First-principles data

HSE06 run on substitutional Ru on the Ti site at the C49-TiSi2(010)/Si0.5Ge0.5(001) interface, 1.62×10¹⁴ per cm² (remark: an idealized interface; the same calculation in r2SCAN failed its lab check) finished: electron barrier = 0.51 eV, hole barrier = 0.42 eV
r2SCAN+rVV10 with HSE06 band edges run on Pm-3m ScPd3(100) on P42/mnm MgF2(110) (remark: this method failed a lab check: a barrier's change between two metals on one substrate) finished: electron barrier = 2.59 eV, hole barrier = 7.05 eV
r2SCAN+rVV10 run on Ag(111) on C(0001) (graphite structure) (remark: this method failed its lab check) finished: work of separation = 0.48 J/m², work of adhesion (at most twice the metal's surface energy) = 0.48 J/m², contact angle = 128 degrees [experiment: Ag on C (graphite): work of adhesion 0.255 J/m² (1253 K, liquid metal, wetting angle)]
r2SCAN+rVV10 run on Os(0001) (P63/mmc) deposited on ScSe(100) (Fm-3m) finished: work of separation = 2.43 J/m², shortest distance across = 2.55 Å, contact potential = 2.47 eV
r2SCAN run on YAu on a SiGe(100) substrate finished: interface energy = 0.08 J/m²
r2SCAN run on CrTi on top of amorphous Al2O3 (remark: a learned potential made the glass; this method failed a lab check: effective work function on HfO₂) finished: effective work function = 3.697 eV
r2SCAN+rVV10 run on Pm-3n Mo3Si(110) on Cmcm LaRh(010) finished: work of separation = 2.92 J/m², shortest distance across = 2.61 Å, contact potential = 1.11 eV
r2SCAN+rVV10 with HSE06 band edges run on W0.75Mo0.25Se2/HfNCl vdW heterojunction finished: electron barrier from the lower sheet into the upper = 0.504 eV
r2SCAN run on CoSi2 on a SiGe(110) substrate finished: interface energy = 1.14 J/m²
r2SCAN+rVV10 with HSE06 band edges run on LaSF(001) (P4/nmm) contacted by Cu3Sn(001) (Pmmn) (remark: this method failed a lab check: a barrier's change between two metals on one substrate) finished: electron barrier = -0.05 eV, hole barrier = 2.41 eV
r2SCAN+rVV10 with HSE06 band edges run on Immm Ti3B4(001) on R3m BaTiO3(11-20) (remark: this method failed a lab check: a barrier's change between two metals on one substrate) finished: electron barrier = 0.30 eV, hole barrier = 3.37 eV
r2SCAN+rVV10 with HSE06 band edges run on RbHgF3(110) (Pm-3m) on top of MoO3(100) (Pnma) finished: valence offset (film less substrate) = 2.20 eV, conduction offset (film less substrate) = 1.22 eV